Simulation summary

[PBEsol+D3(BJ)] MgZn2F6 in P-31m, external pressure of 8 GPa: volume = 10 Å³ per atom
[HSE12] SrMgAuGa in R3m: density of states within about 0.2 eV of the Fermi level = 0.426 states/eV per atom
[PET-MAD-S 1.6 (machine-learned potential)] TiHfSb in I4/mmm, at the lattice parameters of TiTaSb: lowest optical phonon at the zone centre (negative if imaginary) = 74.65 cm⁻¹
[HSE06] ordered Ga0.6Al0.4P0.4As0.6 in R3m: computed band gap = 1.9 eV
[r2SCANh] Ba4Zr3PbO12 in Im-3m, +0.8% uniaxial strain along [111]: volume = 15 Å³ per atom
[PBEsol] ZrV2C2 in Immm: computed band gap = 0.0 eV
[HSE06] ScNb2Ru3 in P4/mmm, on the lattice of YNb2Ru3: density of states within about 0.2 eV of the Fermi level = 0.633 states/eV per atom
[HSE06] ordered Sb2S2.5Te0.5 in C2/m: density of states within about 0.2 eV of the Fermi level = 0.036 states/eV per atom
[MACE-MPA-0 (machine-learned potential)] LaPt2Cd2 in I4/mmm: shear modulus (Hill average) = 15.23 GPa, Young's modulus (Hill average) = 43.03 GPa, elastic constant C11 = 106.7 GPa, elastic constant C12 = 72.81 GPa, elastic constant C13 = 63.47 GPa, elastic constant C33 = 128.5 GPa
[rVV10] PtN2O2 in R-3m, external pressure of 1 GPa (remark: doubtful: it relaxed to a cell whose proportions differ from the given one's by over 8%): computed smallest direct gap = 2.051 eV
[PBEsol] cubic ReO3 in Pm-3m, uniaxial [111] strain of +1.5%, laterally clamped: resistivity times mean free path, ρλ (in the basal plane) = 13.26 10⁻¹⁶ Ω m², resistivity times mean free path, ρλ (along c) = 12.90 10⁻¹⁶ Ω m², energy relative to the unstrained cell = 3.248 meV/atom, uniaxial stress, positive in tension = 5.183 GPa
[PBEsol] GaBAs2 in P3m1, -1.2% equibiaxial strain in (0001) (remark: without LO-TO splitting): highest zone-center phonon = 629 cm⁻¹